HSE06 predicts that chalcopyrite zinc germanium arsenide has a computed band gap of 0.98 eV. When it is measured, the band gap is 1.15 eV (chalcopyrite, 300 K).

r²SCAN gives ScHf<sub>2</sub>Zr<sub>2</sub> [C2/m] a density of 8.426 g/cm³, a mean distance to the nearest neighbour of 3.162 Å, a lattice constant a of 10.07 Å, a lattice constant b of 4.497 Å, a lattice constant c of 7.133 Å and a β of the conventional cell of 134.5 °.